First-principles data

MnN2O6 in Pa-3, +2% uniaxial strain parallel to [111] by PET-OMat-S (machine-learned potential) => strain energy 0.762 meV atom⁻¹, axial stress under uniaxial loading (tensile positive) 0.927 GPa
orthorhombic MgGeN2 in Pna2_1, (100) plane strained biaxially by +3%, remaining dimensions unchanged by optB88-vdW => strain energy 22.41 meV atom⁻¹, mean in-plane stress σ_∥ (positive = tensile) 9.383 GPa
SiO2 in Cc, -1.2% uniaxial strain parallel to [010] by DFT-r2SCAN => strain energy 0.574 meV atom⁻¹, axial stress under uniaxial loading (tensile positive) -0.590 GPa
ordered Mg0.375Cd0.625 in P3m1, -1.5% uniaxial strain parallel to [1-100] by DFT-PBEsol (remark: doubtful) => strain energy 0.327 meV atom⁻¹